At the r²SCAN level, tetragonal SrNi4As3 (P4/mmm) shows an average volume per atom of 16.6 Å³ per atom. At the r²SCAN level, hexagonal Zr2NS (P6_3/mmc) shows an average volume per atom of 15.0 Å³ per atom. At the r²SCAN level, Sc4CuAu2Zn (R-3m) shows an average volume per atom of 18.6 Å³ per atom. According to r²SCAN, cubic YCu7O12 (Im-3) has an average volume per atom of 9.4 Å³ per atom. According to r²SCAN, orthorhombic Sc6Pd5Si (Cmmm) has an average volume per atom of 17.9 Å³ per atom. According to r²SCAN, monoclinic Li2Nb4O11 (C2/c) has an average volume per atom of 12.1 Å³ per atom. According to r2SCAN+rVV10, orthorhombic Cs3InSb2 (Ibam) has an average volume per atom of 46.0 Å³ per atom. According to r²SCAN, tetragonal Pr4Si2O7Se3 (I4_1/amd) has an average volume per atom of 17.0 Å³ per atom. At the r2SCAN+rVV10 level, monoclinic La4NSe2S (P2/m) shows an average volume per atom of 24.9 Å³ per atom. According to r²SCAN, orthorhombic Ta5Nb2Mn (Pbam) has an average volume per atom of 17.5 Å³ per atom. According to r²SCAN, CaY2SnN (P4/mmm) has an average volume per atom of 22.2 Å³ per atom. According to r2SCAN+rVV10, trigonal CuSBr (P-3m1) has an average volume per atom of 20.0 Å³ per atom. At the r2SCAN+rVV10 level, monoclinic CaAsI (P2_1/m) shows an average volume per atom of 28.9 Å³ per atom. According to r2SCAN+rVV10, triclinic C14H16CuN8O10 (P-1) has an average volume per atom of 9.2 Å³ per atom. According to r2SCAN+rVV10, orthorhombic AuGa4Te7 (Pmn2_1) has an average volume per atom of 33.5 Å³ per atom. At the r²SCAN level, tetragonal Ca4GeS5 (I4) shows an average volume per atom of 22.8 Å³ per atom.